Simulation summary

Crystal; Space group; System; Functional; Remark; Result
nickel disilicide; Fm3̄m, no. 225; interstitial F diffusion, under 1 bar of F2, as if the solution stayed dilute and no compound formed; r2SCAN + harmonic transition-state theory; not checked against measurements; "log₁₀ of the permeability Φ (atoms m⁻¹ s⁻¹) at 400 °C 13.5; log₁₀ of the permeability Φ (atoms m⁻¹ s⁻¹) at 800 °C 15.4"
amorphous phase of In-Ga-Zn-O with 4:1:1 cation stoichiometry; -; "In atom (bonded to 6 O; 3.28 Å from the defect) at interstitial H (charge -1; as a hydroxyl; nearest metals In at 2.6 Å, In at 2.7 Å, In at 2.8 Å, Zn at 3.2 Å and In at 3.2 Å)"; DFT (r2SCAN); "such values missed their lab check, which had only other elements; a learned potential made the glass; it may ionize in a larger cell; metals trap two of the electrons, and in HSE06 such forms are almost never as stable as charge +1"; "¹¹⁵In NQCC (C_Q) 136 MHz; asymmetry η_Q of the quadrupole coupling tensor 0.67"
a-Ga-Zn-O (cation ratio Ga:Zn = 1:2); -; "Zn atom (neighbours O at 1.92, 1.94 and 2.27 Å; H at 1.58 Å; nearest metal Zn at 2.73 Å; 1.58 Å from the defect) at interstitial H (charge -1; as H on metal; nearest metals Zn at 1.6 Å, Zn at 2.0 Å, Zn at 2.7 Å, Zn at 2.9 Å and Zn at 3.0 Å)"; LAK ΔSCF on r2SCAN geometries; "not checked against measurements; a learned potential made the glass; usually not the lowest form at this charge; includes a lasting rearrangement of the glass; without the cell's charged background, about 0.2 eV higher per unit of positive charge"; core-electron binding energy shift ΔCEBE of Zn 2p from the Zn mean in the defect-free film 0.42 eV
Nb-N cleavage by aqueous OH⁻ etchant on surface-oxidized Nb nitride (surface cluster model NbO(OH)₂-NHNbO(OH)₂); -; 3 further explicit waters, etchant at 1 mol/L, hydrolysis; ωB97M-V/SMD//B3LYP-D4; "this method missed its lab check; the metal has fewer neighbors than in many solids, so may react far more easily than its film; the metal may hold too few waters; ωB97M-V's barriers on metals are below measured ones; forms with a further bridge, which can be much lower, were left out"; "Gibbs energy of activation at 25 °C taken as the largest increase from the reactants or any preceding minimum 25.6 kJ mol⁻¹; base-10 logarithm of the per-bond Eyring rate in s⁻¹ at 25 °C and an etchant concentration of 1 mol L⁻¹ 8.3"
amorphous phase of InGaZnO₄ (3 K/ps quench); -; "O atom (of a hydroxyl; neighbours Zn at 1.90 Å (which has 4 O), Zn at 1.95 Å (4 O), Zn at 2.03 Å (5 O); H at 1.032 Å; 1.03 Å from the defect) at interstitial H (charge +1; as a hydroxyl; nearest metals Zn at 2.3 Å, Zn at 2.4 Å, Zn at 2.5 Å, Ga at 2.6 Å and In at 2.9 Å), 1 eV broadening, energy scale calibrated to ZnO's measured peak"; r2SCAN with half a core hole; "not checked against measurements; a learned potential made the glass; includes a lasting rearrangement of the glass"; "O K-edge absorption cross section at the 1st of 3 peaks 1.01 Mb; maximum cross-section σ_max of O K-edge absorption peak 2 of 3 1.78 Mb; oxygen K-edge X-ray absorption cross section at peak 3 of 3 0.53 Mb"
gas-phase protolysis Rh(EtCp)(chd) + HCl → Rh(chd)Cl + EtCpH; -; EtCpH: 1-ethylcyclopentadiene, chd: 1,3-cyclohexadiene; PBE0-D3(BJ)//ωB97X-D3(BJ); "the same calculation in ωB97M-V missed its lab check on activation energies; the saddle lies below the separated products"; ΔH‡(298 K) relative to separated reactants on the singlet surface 73.2 kJ mol⁻¹
wurtzite ZnO with Ga on 12.5% of the cation sites and compensating vacancies on 6.25% of the cation sites; -; stress-free, one quasi-random Zn39Ga6O48 cell; DFT (PBEsol); not checked against measurements; "ε_11^S (static, ⊥ c) 9.58; static dielectric constant along c at fixed strain 10.85"
boron monoarsenide; F4̄3m, no. 216; Ca substituting for B at the (111) coherent twin boundary, a rotation twin, charge -1, relative to its site in the bulk on the polar fault's lower-energy side; r2SCAN (VASP); "not checked against measurements; a lower structure may be missing; uncertain by about 0.005 eV from the potential step across the fault"; "site energy E_site in hexagonal (ABA) stacking at a distance of 1.1 Å from the central plane of the fault in the anion-face direction -0.128 eV; E_seg (cubic stacking, 1.7 Å from the fault midplane toward the cation face) -0.521 eV; E_site (cubic stacking, 3.8 Å from the fault midplane toward the anion face) 0.162 eV; E_seg (cubic stacking, 4.5 Å from the fault midplane toward the cation face) 0.032 eV; E_site (cubic stacking, 6.6 Å from the fault midplane toward the anion face) 0.034 eV"